First-principles data

formula	case	method	remark	reactive adsorption energy relative to the gas-phase molecule (negative = exothermic) [eV]
SiHMe3 adsorbed on bare bixbyite In2O3(111)	coverage 0.56 per nm², reacted: split into SiC3H9 (on O) and H (on O), 1 Si-H bond opened	RPBE-D3//r2SCAN+rVV10	not checked against measurements; electrons probably enter the slab's conduction band, so it's sensitive to the cell and method; other products may be lower	-3.04
EtSH adsorbed on hydroxylated wurtzite ZnO(10-10), with 3.0 terminal OH, 3.0 bridging OH and 3.0 H2O per nm²	coverage 0.75 per nm², reacted: split into C2H5S (on Zn) and OH2 (with OH from the surface, unbound), 1 S-H bond opened	r2SCAN+rVV10	not checked against measurements; other products may be lower	-0.94
O3 on the 2×1 Ge(100) surface, each dimer half OH- and half H-terminated, with the OH ends all on one side of the row	coverage 0.78 per nm², reacted: split into O (on Ge) and O2 (on Ge), 1 O-O bond opened	ωB97M-V//r2SCAN+rVV10	not checked against measurements; other products may be lower	-6.32
SiH(NMe2)3 adsorbed on amorphous InGaZnO4 with 6.9 OH per nm²	coverage 0.86 per nm², reacted: split into SiC6H18N3 (on O) and H (on Ga), 1 Si-H bond opened	RPBE-D3//r2SCAN+rVV10	not checked against measurements; one small patch, and a learned potential made the glass; the surface is metastable, as it has a lower form; other products may be lower	-2.10
AlEt3 adsorbed on bare CoSi2(111), ending in a Si-Co-Si trilayer	coverage 0.91 per nm², reacted: split into AlC2H5 (on Co and Si) and 2 × C2H5 (on Si), 2 Al-C bonds opened	vdW-DF2	not checked against measurements; counts from the monomer, though the vapour can be largely dimers; other products may be lower	-2.15
XeF2 on AlN(0001), top Al atoms three-quarters NH2-terminated and one-quarter NH3-terminated	coverage 1.00 per nm², reacted: split into Xe (unbound), F (unbound) and F (on Al), 2 Xe-F bonds opened	HSE06-D3//r2SCAN+rVV10	not checked against measurements; the slab has an unscreened polarization field; other products may be lower	-4.56
SiHMe3 adsorbed on Si(100)-(2×1), with one F on each dimer atom	coverage 0.85 per nm², reacted: split into SiC3H9F (with F from the surface, unbound) and H (on Si), 1 Si-H bond opened	RPBE-D3//r2SCAN+rVV10	not checked against measurements; other products may be lower	-0.87
acetylacetone (enol) adsorbed on amorphous SiO2 with 4.1 Si-CH3 per nm²	coverage 0.69 per nm², reacted: C6H11O2 (with CH3 from the surface, on Si), 1 O-H bond opened and 1 C-C and 1 O-H bonds formed	RPBE-D3//r2SCAN+rVV10	not checked against measurements; one small patch, and a learned potential made the glass; other products may be lower	-1.12
WF6 adsorbed on bare RuAl(110)	coverage 1.00 per nm², reacted: split into WF4 (on Al and Ru) and 2 × F (on Al and Ru), 2 W-F bonds opened	r2SCAN+rVV10	this method missed its lab check; other products may be lower	-2.74
AsH3 on unpassivated, bare Ir(111)	coverage 0.98 per nm², reacted: split into As (on Ir) and 3 × H (on Ir), 3 As-H bonds opened	r2SCAN+rVV10	this method missed its lab check; other products may be lower	-4.06
SiCl4/GaN(10-10)-(NH2,H) with one NH2 on every top Ga and one H on every top N	coverage 1.01 per nm², reacted: split into SiNH2Cl3 (with NH2 from the surface, unbound) and Cl (on Ga), 1 Si-Cl bond opened	RPBE-D3//r2SCAN+rVV10	not checked against measurements; other products may be lower	-1.43
(2,4-dimethylpentadienyl)(ethylcyclopentadienyl)ruthenium adsorbed on bare Co(0001)	coverage 0.68 per nm², reacted: split into RuC14H19 (on Co) and H (on Co), 1 Ru-C and 1 C-H bonds opened	r2SCAN+rVV10	this method missed its lab check; other products may be lower	-2.45
Mo(NtBu)2(NMe2)2 adsorbed on bare W(110)	coverage 0.67 per nm², reacted: split into MoC10H24N3 (on W) and C2H6N (on W), 1 Mo-N bond opened	r2SCAN+rVV10	this method missed its lab check; other products may be lower	-5.53
SiH2(NEt2)2 adsorbed on bare Ru(0001)	coverage 0.63 per nm², reacted: split into SiC8H20N2 (on Ru) and 2 × H (on Ru), 2 Si-H bonds opened	rev-vdW-DF2	the same calculation in r2SCAN+rVV10 missed its lab check; other products may be lower	-3.91
HBr adsorbed on bare monoclinic HfO2(-111)	coverage 0.76 per nm², reacted: split into Br (on Hf) and H (on O), 1 Br-H bond opened	r2SCAN+rVV10	not checked against measurements; other products may be lower	-2.30
ZnEt2 adsorbed on Si0.5Ge0.5(100)-(2×1), with one H on each dimer atom	coverage 0.82 per nm², reacted: split into ZnC2H5 (on Ge) and C2H5 (on Si), 1 Zn-C bond opened	RPBE-D3//r2SCAN+rVV10	not checked against measurements; one random arrangement of the alloy; other products may be lower	-0.94